{"compound": "Li₂PbGeTeS₂Se", "space_group": "Cm", "method": "MACE-MPA-0 (machine-learned potential)", "remark": "doubtful: the cell and its end members may not have kept one structure", "mixing enthalpy with respect to Cm Li₂PbGeS₃Se and Cm Li₂PbGeTe₃Se [meV/atom]": 15.17}